Computed values

According to MACE-MPA-0+D3(BJ) (machine-learned potential), a (010)-oriented surface of monoclinic Ga6 P5 Sb1 (No. 8) (17.6 Å film) has a surface energy per unit area of 1.0 J m⁻².
At the r2SCAN level, the (100) surface of Zr2MoN3 (C2/m) (11.4 Å film) shows a surface energy per unit area of 2.5 J m⁻².
According to WC, a (110)-oriented surface of cubic Cu1 La1 Ru1 Y1 (No. 216) (9.8 Å film) (remark: doubtful: it includes the strain energy of another functional's geometry) has a surface energy per unit area of 1.2 J m⁻².
According to PBEsol, a (110)-oriented surface of tetragonal Co1 Pt1 (No. 129) (7.6 Å film) has a surface energy per unit area of 2.4 J m⁻².